compound	system	theory	remark	result
a free-standing (112) film of 6 cation layers cut from anatase (I41/amd) TiO2	with 4 H2O taken up on each face per 29 Å² cell	r²SCAN+rVV10	not checked against measurements	percentage change from bulk in the separation of cation layers 1 and 2 (labelled from the surface inwards, mean of upper and lower faces) -0.6 %; percentage change from bulk in the separation of cation layers 2 and 3 (labelled from the surface inwards, mean of upper and lower faces) 0.3 %; percentage change from bulk in the separation of cation layers 3 and 4 (labelled from the surface inwards, mean of upper and lower faces) -0.1 %
slab model of the orthorhombic Pca21 HfO2 (001) surface (free-standing, 6 cation layers)	polar axis c, with 2 H2O taken up on each face and 1 × (H⁺ taken off on the positive face and H⁺ added on the negative face) per 26 Å² cell	r²SCAN+rVV10	not checked against measurements	expansion (+) or contraction (−) of the 1–2 cation layer spacing relative to bulk (numbering starts at the face the polarization points toward) -0.2 %; expansion (+) or contraction (−) of the 2–3 cation layer spacing relative to bulk (numbering starts at the face the polarization points toward) -0.5 %; expansion (+) or contraction (−) of the 3–4 cation layer spacing relative to bulk (numbering starts at the face the polarization points toward) -0.2 %; expansion (+) or contraction (−) of the 4–5 cation layer spacing relative to bulk (numbering starts at the face the polarization points toward) 0.1 %; expansion (+) or contraction (−) of the 5–6 cation layer spacing relative to bulk (numbering starts at the face the polarization points toward) -0.5 %
a free-standing (111) film of 8 cation layers cut from polar orthorhombic (Pca21) Hf0.5Zr0.5O2	polar axis c, Hf and Zr in alternate planes, bare	r²SCAN+rVV10	this method missed its lab check	expansion (+) or contraction (−) of the 1–2 cation layer spacing relative to bulk (numbering starts at the face the polarization points toward) 0.1 %; expansion (+) or contraction (−) of the 2–3 cation layer spacing relative to bulk (numbering starts at the face the polarization points toward) 0.5 %; expansion (+) or contraction (−) of the 3–4 cation layer spacing relative to bulk (numbering starts at the face the polarization points toward) 0.5 %; expansion (+) or contraction (−) of the 4–5 cation layer spacing relative to bulk (numbering starts at the face the polarization points toward) 0.6 %; expansion (+) or contraction (−) of the 5–6 cation layer spacing relative to bulk (numbering starts at the face the polarization points toward) 0.6 %; expansion (+) or contraction (−) of the 6–7 cation layer spacing relative to bulk (numbering starts at the face the polarization points toward) 0.4 %
freestanding ZrO2 membrane with (011) faces and 8 cation layers, derived from the monoclinic P21/c polymorph	with 1 H2O taken up on each face per 38 Å² cell	r²SCAN+rVV10	not checked against measurements	percentage change from bulk in the separation of cation layers 1 and 2 (labelled from the surface inwards, mean of upper and lower faces) -8.1 %; percentage change from bulk in the separation of cation layers 2 and 3 (labelled from the surface inwards, mean of upper and lower faces) 2.9 %; percentage change from bulk in the separation of cation layers 3 and 4 (labelled from the surface inwards, mean of upper and lower faces) -1.2 %; percentage change from bulk in the separation of cation layers 4 and 5 (labelled from the surface inwards, mean of upper and lower faces) 0.9 %
unsupported slab model of β-Ga2O3(-201) built from 6 cation layers of the C2/m crystal	indexed on a 12.2 × 3.0 × 5.8 Å cell, at +2% biaxial strain, bare	r²SCAN+rVV10	this method missed its lab check	percentage change from bulk in the separation of cation layers 1 and 2 (labelled from the surface inwards, mean of upper and lower faces) -24.9 %; percentage change from bulk in the separation of cation layers 2 and 3 (labelled from the surface inwards, mean of upper and lower faces) 4.9 %; percentage change from bulk in the separation of cation layers 3 and 4 (labelled from the surface inwards, mean of upper and lower faces) 2.0 %
wurtzite AlN (10-10) slab model (space group P63mc, 6 cation layers, no substrate)	in-plane lattice relaxed, with areas as cut, bare	r²SCAN+rVV10	this method missed its lab check	percentage change from bulk in the separation of cation layers 1 and 2 (labelled from the surface inwards, mean of upper and lower faces) -3.1 %; percentage change from bulk in the separation of cation layers 2 and 3 (labelled from the surface inwards, mean of upper and lower faces) -0.8 %; percentage change from bulk in the separation of cation layers 3 and 4 (labelled from the surface inwards, mean of upper and lower faces) -0.5 %